DFT results

Within DFT (PBE), tetragonal IrCoLaSi<sub>2</sub> [I-4m2] is found to have a density of 8.69 g/cm³, an energy above competing phases of 1 meV/atom, a cohesive energy of 6.02 eV/atom and a states at Fermi level of 0.45 per eV per atom.